First-principles data

* TaNbWMo [Cmmm, #65]: DFT (PBEsol) average volume per atom 16 A^3/atom